Calculated properties

According to r²SCAN+rVV10, YCuZn2Te4 in R3m has a formation energy of -0.8 eV atom⁻¹.
At the r²SCAN+rVV10 level, B4 Ge1 Se4 in I-4, No. 82 shows a formation energy of 0.0 eV atom⁻¹.
According to r²SCAN+rVV10, Ge1 Sb1 Se1 in C2/m, No. 12 has a formation energy of -0.1 eV atom⁻¹.
At the r²SCAN level, Be1 Ge2 Mg2 Ni1 in P-4m2, No. 115 shows a formation energy of -0.2 eV atom⁻¹.
At the r²SCAN+U level, Ag2Ni3Mn3FePd(AsO4)2(PO4)4 in C2 shows a formation energy of -1.8 eV atom⁻¹.
At the HSE06 level, Cs2 I4 Nd2 O6 Se1 Te1 in Pm, No. 6 shows a formation energy of -1.9 eV atom⁻¹.
At the r²SCAN level, B2 Nb3 Ti2 in Pmmn, No. 59 shows a formation energy of -0.5 eV atom⁻¹.
At the r²SCAN level, Cu2HgTiSe4 in P-42m shows a formation energy of -0.7 eV atom⁻¹.
According to HSE06, beta-TeO3 has a formation energy of -0.8 eV atom⁻¹. Experimentally, TeO3 (R-3c) has a formation enthalpy of -348 kJ/mol (298 K).
According to r²SCAN, Cs3 O4 V1 in Pmmn, No. 59 has a formation energy of -2.3 eV atom⁻¹.
At the r²SCAN level, N2 Si1 in Pa-3, No. 205 shows a formation energy of -0.6 eV atom⁻¹.
At the r²SCAN level, Al1 Ga1 Rb2 Sn4 in P2_1, No. 4 shows a formation energy of -0.2 eV atom⁻¹.
At the r²SCAN+U level, Cu1 O4 Pd3 in Pnnm, No. 58 shows a formation energy of -0.7 eV atom⁻¹.
According to r²SCAN, As48 Pd7 Ru9 in R-3, No. 148 has a formation energy of -0.3 eV atom⁻¹.
At the r²SCAN level, Al3 Re2 Si1 in P4mm, No. 99 shows a formation energy of -0.4 eV atom⁻¹.
According to r²SCAN, Cd1 Lu1 Tl5 Zr1 in Pmmm, No. 47 has a formation energy of -0.1 eV atom⁻¹.
At the r²SCAN+rVV10 level, SnO2 in I-43m shows a formation energy of -1.4 eV atom⁻¹. As measured, SnO2 (rutile, P42/mnm) has a formation enthalpy of -138.8 kcal/mol.
According to HSE06, tetragonal double perovskite Sr2GaSbO6 has a formation energy of -2.3 eV atom⁻¹.
According to r²SCAN, Ba1 Pt3 in R-3m, No. 166 has a formation energy of -0.7 eV atom⁻¹.
According to r²SCAN+U, Bi1 Co1 Nb1 O5 in Pbam, No. 55 has a formation energy of -2.1 eV atom⁻¹.
According to r²SCAN, TaZn3 in Pm-3m has a formation energy of -0.1 eV atom⁻¹.
According to r²SCAN+rVV10, Cd1 In1 Sb1 Te2 Zn1 in Cc, No. 9 has a formation energy of -0.4 eV atom⁻¹.
At the r²SCAN level, Sn1 Tb1 Zn1 in P6_3/mmc, No. 194 shows a formation energy of -0.7 eV atom⁻¹.
At the r²SCAN+D4 level, Hf1 Te2 V1 Zr1 in I4mm, No. 107 shows a formation energy of -0.7 eV atom⁻¹.
According to vdW-DF3-opt2, O8 Pd1 Re2 in P-4, No. 81 has a formation energy of -1.4 eV atom⁻¹.
At the HSE06+D3 level, C1 Nb2 S2 in P3m1, No. 156 shows a formation energy of -1.1 eV atom⁻¹.
At the HSE06 level, BaCdTi2O6 in Fm-3m shows a formation energy of -2.7 eV atom⁻¹.
At the r²SCAN level, Os7 Pr22 Th1 Tl4 in P6_3mc, No. 186 shows a formation energy of -0.2 eV atom⁻¹.
At the r²SCAN level, B10 Sc2 Ti3 in P6/mmm, No. 191 shows a formation energy of -1.0 eV atom⁻¹.
According to r²SCAN+rVV10, Ac1 O3 Sc1 in R-3c, No. 167 has a formation energy of -3.9 eV atom⁻¹.
At the r²SCAN level, Fe6 Mn1 Sb6 Ta5 in P-4m2, No. 115 shows a formation energy of -0.1 eV atom⁻¹.
According to r²SCANh, Mg11HgAs8 in C2 has a formation energy of -0.7 eV atom⁻¹.